Computed values

Rb2PbHBr5 [Cmc21] / r2SCAN+rVV10 / calculated SOC-corrected minimum direct gap: 2.76 eV
Ti5Co4Cu [P4/mmm] / r2SCAN / magnetic moment: 0.26 μB/atom